formula & system & theory & remark & WF [eV] \\
\hline
indium oxide (In2O) & sheet, parallel-stacked bilayer with In directly above non-interfacial In & rev-vdW-DF2 & - & 4.5 \\
nickel telluride (NiTe) & sheet, bilayer, one layer rotated by 180°, Te directly above Ni & r2SCAN+D3(BJ) & - & 4.7 \\
Ni3GeTe2 & sheet, two layers, turned 180°, Te over Te & LDA & - & 4.5 \\
Ga1 In1 S1 Se2 & sheet, bilayer, parallel stacking, Se over In & r2SCAN+D3(BJ) & doubtful: the k-mesh, or the interpolation on it, may be too coarse & 4.0 \\
hafnium bismuth telluride (HfBiTe) & sheet, bilayer, one layer rotated by 180°, Te directly above Bi & SG4 & doubtful & 4.5 \\
Mn2 S1 Se2 & sheet, bilayer, one layer rotated by 180°, Se directly above S & HSE12s & doubtful & 6.1 \\
zinc tin oxide (ZnSnO3) & sheet, bilayer, parallel stacking, O over Zn & LDA & doubtful & 5.3 \\
tantalum selenide (TaSe2) & sheet, bilayer, parallel stacking, Se over Ta & r2SCAN+D3(BJ) & - & 4.8 \\
CoSe & sheet, two layers, parallel, Se over Se & optB86b-vdW & - & 4.5 \\
Co2AsTe2 & sheet, two layers, parallel, Te over Te & LDA & - & 4.8 \\
SnZnS2 & sheet, two layers, turned 180°, S over S & r2SCAN+rVV10 & doubtful & 3.3 \\
tantalum sulfide (TaS2) & sheet, untwisted bilayer, S facing a hollow of the other layer & r²SCAN & - & 6.1 \\
ordered GeSe0.5Te0.5 & sheet, bilayer, one layer rotated by 180°, Se directly above Te & LDA & doubtful & 3.9 \\
manganese gallium selenide (Mn2Ga2Se5) & sheet, bilayer, parallel stacking, Se over Se & r²SCAN & - & 4.0 \\
As1 Ni2 Se2 & sheet, bilayer, one layer rotated by 180°, Se directly above As & HSE06+D3(BJ) & - & 5.5 \\
tin mercury selenide (SnHgSe2) & sheet, bilayer, one layer rotated by 180°, Se directly above Sn & LDA & doubtful & 4.4 \\